{"compound": "AlNb4SiC2", "space_group": "P-6m2", "method": "HISS", "theoretical energy gap [eV]": 0.00}
{"compound": "RhTa8", "space_group": "I4/mmm", "system": "(110) surface, film thickness 13.6 Å", "method": "HSEsol", "DOS within ~0.2 eV of E_F [states/eV per atom]": 0.702}
{"compound": "NiRhZrMg", "space_group": "F-43m", "system": "Zr_{Mg} (q = 0) defect, 32-atom simulation cell, with respect to the elemental phases", "method": "PET-OMat-S (machine-learned potential)", "E_form [eV]": -0.24}
{"compound": "NbLaMg2N4", "space_group": "Pmn21", "system": "Pr_{La} defect, 1/4 substitution", "method": "SevenNet-l3i5 (machine-learned potential)", "substitution energy E_sub [eV]": 0.28}
{"compound": "NaNiO2", "space_group": "P21/c", "system": "(110) surface, 11.7 Å film", "method": "r2SCAN meta-GGA", "E_vac − E_CBM [eV]": 3.99}
{"compound": "NiV4Ta", "space_group": "Cmmm", "method": "PET-OMat-S (machine-learned potential)", "remark": "doubtful: the cell and its end members may not have kept one structure", "ΔE_mix vs. Cmmm V5Ni and Cmmm Ta5Ni [meV/atom]": 12.28}
{"compound": "TaTiGe", "space_group": "I4/mmm", "system": "(001) surface, film thickness 14.1 Å", "method": "r2SCAN+SOC", "WF [eV]": 3.61}
{"compound": "CdZn4Se2Te3", "space_group": "Cm", "system": "(010) surface, 8.5 Å film", "method": "DFT (PBEsol)", "valence band maximum below the vacuum level [eV]": 5.40}
{"compound": "Mg2MnPd3", "space_group": "P-3m1", "method": "PBEsol+DMFT", "remark": "not the ground state", "max. long-lived d moment (PM state) [Bohr magnetons]": 3.829, "largest instantaneous d-shell magnetic moment [Bohr magnetons]": 3.905}
{"compound": "IrTiSc", "system": "(001)-cut slab, approximately 8 Å thick, indexed in the ordered unit cell, with Zr on the outermost Sc sites", "method": "HSE06 hybrid DFT", "WF [eV]": 3.28}
{"compound": "Co4InSe8", "space_group": "I-4m2", "system": "P substituting for Se (3-fold site), 1 in 16", "method": "r2SCAN-L", "DOS within ~0.4 eV of E_F [states/eV per atom]": 0.556}
{"compound": "SnMn3", "space_group": "P63/mmc", "system": "(0001) surface, film thickness 6.4 Å", "method": "r2SCAN meta-GGA", "DOS within ~0.2 eV of E_F [states/eV per atom]": 0.913, "spin polarization near E_F [%]": -38.61, "maximum spin magnetic moment on a single atom [Bohr magnetons]": 3.446}